Computed values

DFT (PBEsol) gives K3VO4 (100) (No. 121) (11.1 Å thin film) a computed band gap of 3.22 eV. r2SCAN+D3(BJ) predicts that Hf2Nb2Se3STe4 (No. 1) has a computed band gap of 0.00 eV. MACE-MPA-0 (machine-learned potential) gives a neutral tantalum vacancy in HfTaC2 (No. 166) (28-atom supercell, referenced to the pure elements) a defect formation energy of 5.83 eV. DFT-LDA predicts that PdPtGe (11-20) (No. 156) (4.1 Å thin film) (remark: doubtful) has a density of states within about 0.2 eV of the Fermi level of 0.622 states/eV per atom. r2SCAN meta-GGA gives an aluminum-on-platinum substitution in MgPt2Zn2Ga2 (No. 166) (on 1 of 8 sublattice sites) a substitution energy of 2.13 eV. PET-OMat-S (machine-learned potential) predicts that a neutral lead antisite on the bromine site (site 2 of 3) in Pb2SnBr6 (No. 166) (36-atom supercell, referenced to the pure elements) (remark: doubtful: it includes the strain energy of another functional's geometry) has a defect formation energy of 3.83 eV. DFT (PBEsol) predicts that B substituting for Be (site 1 of 2) in MgBe2Te3 (Cc) (1 in 12) (remark: doubtful) has a substitution energy of 3.26 eV. PET-OMAD-S (machine-learned potential) predicts that Mg4Cu2Zn (R-3m) has an energy of formation of -0.03 eV per atom. r2SCAN+D3(BJ)-ATM predicts that an antimony-on-tungsten substitution (site 1 of 3) in NbW3Se7Te (No. 156) (on 1 of 9 sublattice sites) has a density of states within about 0.4 eV of the Fermi level of 0.316 states/eV per atom. DFT (PBEsol) gives a cobalt-on-chromium substitution in YbCr4Al8 (No. 139) (25% Co substitution) (remark: doubtful) a density of states within about 0.4 eV of the Fermi level of 1.369 states/eV per atom. HSE06 hybrid DFT gives the (110) surface of CdSiSb2 (I-42d) (6.7 Å film) a mean distance to the nearest neighbour of 2.608 Å, a distance between the film's outermost nuclei of 5.424 Å and a shortest distance between two atoms of 2.475 Å. HSE06 hybrid DFT predicts that InSn (001) (No. 59) (6.7 Å thin film) (remark: doubtful) has a work function of 4.33 eV.